Computed values

[r2SCAN+rVV10] GeAsTe3 [No. 11]: crystallographic density D_x = 6.13 g/cm3, decomposition energy ΔE_d (compound minus competing phases) = 51 meV per atom, crystal binding energy relative to isolated atoms = 2.89 eV atom⁻¹, density of states at the Fermi level = 0.35 per eV per atom
[DFT-r2SCAN] ZrGe [Cmcm], (010) surface (remark: on (010), next to Ge and Zr): r2SCAN H2* dissociation barrier = 0.99 eV, E_a(H2(g) dissociative adsorption, r2SCAN) = 0.677 eV, r2SCAN final-state (FS) energy of H2 split into neighbouring adsorbates = 0.55 eV, DFT-r2SCAN transition-state energy for bond cleavage in H2 = 0.68 eV
[r2SCAN+U+rVV10] ZnMnGeO4 [Pnma]: calculated minimum direct band gap = 1.75 eV, calculated fundamental gap including spin–orbit effects = 1.67 eV
[DFT-r2SCAN] AgNi23Co8 [No. 123]: K_0 = 205 GPa